Calculated properties

trigonal Ga3InS4 (P3m1, No. 156), ε_[1-100] = -3%, uniaxial
functional: MACE-MPA-0+D3(BJ) (machine-learned potential)
mean atomic volume: 23 Å³ per atom

HfZrRe2Si2 (Pm)
functional: optB86b-vdW
mean atomic volume: 16 Å³ per atom